Computed values

At the WC level, Sc3GaO6 (space group R3) (remark: doubtful: it includes the strain energy of another functional's geometry) shows an energy of mixing from Sc2O3 and Ga2O3 in the R-3c structure of 21.87 meV/atom.